nitrogen substituting for oxygen in amorphous InGaZnO$_{4}$ with a low density of 4.75 g/cm³ (at an O site originally bonded to Ga at 1.82 Å, In at 2.07 Å, In at 2.17 Å, Fermi level at the conduction band minimum, against ½N2 and ½O2) was studied in r²SCAN (remark: a learned potential made the glass; not checked against measurements, and a related check on crystals missed; one site in one model), where its formation energy (charge +1) equals 6.18 eV and its formation energy (charge -1) equals 4.49 eV.
The reaction O-[C3H9Si]* + MoO2Cl2 → O-MoOCl2(O[C3H9Si])* at a full inhibitor layer of (dimethylamino)trimethylsilane (bound by SiMe3(NMe2) + H* → SiC3H9* + C2H7N; 3.4 per nm²), less one molecule per cell, on Si(100)-(2×1), with one OH and one H on each dimer, and every OH on the same side of the row (1.18 nm² cell, gas at 10 Pa) was studied in transition-state theory on HSE06-D3(BJ)//r²SCAN+rVV10 (remark: not checked against measurements; the product can fall back, so it assumes a further step that takes 1 s; with estimated vibrations), where its log10 of the net rate per site in s⁻¹, ignoring competing reactions (250 °C) equals -9.2, its log10 of the net rate per site in s⁻¹, ignoring competing reactions (400 °C) equals -9.4 and its log10 of the net rate per site in s⁻¹, ignoring competing reactions (550 °C) equals -10.2.
A defect pair of a Mg dopant on a Hf site and a N dopant on an O site in monoclinic HfO$_{2}$ (space group P2$_{1}$/c) (charge 0, at a 3-fold site of O, C1 symmetry, local vibrational mode: the only one, mainly a stretch of O-N) was studied in PBEsol at r²SCAN's lattice (remark: its lab check passed, but had no case like this), where its harmonic wavenumber equals 1054 cm-1.
The band of the bend of OH bonded to Si (mixed with the Si-O stretch of OH bonded to Si; 2 modes per cell) at the reacting site before the step O-HfCl3* + NH3 → O-HfCl2(NH2)* + HCl (earlier: HfCl4 binds at O-H and loses Cl as HCl) on α-cristobalite SiO2(101) with 4.9 single silanols per nm² (1.6 nm² cell) was studied in PBEsol (remark: such values missed their lab check in r2SCAN+rVV10), where its harmonic wavenumber (intensity-weighted mean) equals 904 cm-1.
Within r²SCAN, a defect pair of a native C interstitial and a native C interstitial in 4H-SiC (4H polytype, charge 0, Cs symmetry, local vibrational mode: the 3rd highest of 7, mainly a stretch of C-C) is found to have an isotope shift of the harmonic wavenumber (¹³C in place of ¹²C at both of the defect's C) of -29.9 cm-1 and an isotope shift of the harmonic wavenumber (¹³C in place of ¹²C at a C 1.44 Å from the defect's C) of -17.7 cm-1.
a rutile TiO$_{2}$/SnO$_{2}$ (001) superlattice (3 and 1 cation planes in turn, stress-free, space group Imma, the ideal rutile cell's axes a ≤ b, single domain at 0 K and fixed strain) was studied in r²SCAN+rVV10 with PBEsol's Born charges and ε∞ (remark: this method missed its lab check; undoped rutile TiO2 comes out much too soft), where its mean static permittivity equals 136, its static permittivity normal to the layers equals 167, its static permittivity along a equals 120, its static permittivity along b equals 120 and its static permittivity along c equals 167.
A Ga atom (neighbours O at 1.81, 1.82 and 1.84 Å; H at 1.72 Å; nearest metal Zn at 2.94 Å; 1.72 Å from the defect) at an O vacancy holding one H (charge +1; as H on metal; the missing O was bonded to 1 In and 2 Ga; nearest metals Ga at 1.9 Å, Ga at 1.9 Å, In at 2.7 Å, Zn at 3.4 Å and In at 3.5 Å) in a-InGaZnO (In:Ga:Zn = 1:3:2) was studied in HSE06 ΔSCF on r²SCAN geometries (remark: not checked against measurements; a learned potential made the glass; without the cell's charged background, about 0.2 eV higher per unit of positive charge), where its core-level Ga 2p binding-energy shift (relative to its element's mean in the defect-free film) equals 0.53 eV.
Within PBEsol ΔSCF on r²SCAN+rVV10 geometries, a Cl atom (bonded to Al and 2 Ni of the surface) of reacted SiCl4 (split into Cl3Si (on Al and Ni) and Cl (on Al and Ni)) on clean NiAl(110) (coverage 1.08 per nm²) (remark: not checked against measurements; other products may be lower) is found to have a core-level Cl 2p3/2 binding-energy shift (relative to Cl bonded to Si in gaseous SiCl4, after adding the adsorbate-free surface's work function) of -2.93 eV.
Within HSE06 on r²SCAN geometries, an In atom (neighbours O at 2.16, 2.16, 2.16 and 2.19 Å; H at 1.96 and 2.18 Å; nearest metal Zn at 3.04 Å; 1.96 Å from the defect) at an O vacancy holding two H (charge +1; as two H on metals; the missing O was bonded to 3 In and 1 Zn; nearest metals In at 2.0 Å, Zn at 2.1 Å, In at 2.3 Å, In at 2.5 Å and Zn at 3.6 Å) in amorphous In-Ga-Zn oxide (In:Ga:Zn = 2:1:2) (remark: a learned potential made the glass; the structure isn't a minimum in HSE06; this method's Ga and In couplings were 30 to 70% too small in two measured radicals; the isotropic part lacks core polarization; this form is never the stable one in HSE06) is found to have an isotropic ¹¹⁵In hyperfine coupling of -261 MHz, a principal ¹¹⁵In hyperfine value (smallest in size) of -245 MHz, a principal ¹¹⁵In hyperfine value (middle in size) of -268 MHz and a principal ¹¹⁵In hyperfine value (largest in size) of -270 MHz.
An O atom (bonded to 3 Hf at 2.06 to 2.15 Å; 4.6 Å into the monoclinic HfO2(010) from the electrode's outer plane) in a stack of W(110)/m-HfO$_{2}$(010)/W(110) (+5.6 O/nm²) was studied in r²SCAN (remark: one small model of the interface), where its Bader charge of O (ground state) equals -1.35 e and its gain of electrons on the atom with a core hole (in the bands within about 1 eV of the Fermi level) equals 0.00.
Within RPBE//rev-vdW-DF2, the reaction CCHCHCCCH2CH2CO* → CCH2CH2CO* + CCHCHC* on Ru(0001) (remark: not checked against measurements) is found to have a reaction energy (each species adsorbed separately) of -0.73 eV.
Within LDA, polar orthorhombic ZrO$_{2}$ (space group 29) with cation-site Cr at 6.25% and compensating O vacancies on 1.56% of the O sublattice (stress-free, one quasi-random Zr30Cr2O63 cell, uniform polarization reversal with the polar and spacer layers swapping roles) (remark: not checked against measurements) is found to have a switching barrier of 32.4 meV per formula unit, an energy of the reversed state relative to the start, with the dopants left in place of 16.8 meV per formula unit and a spontaneous polarization (half the charge switched along c) of 48.8 μC/cm².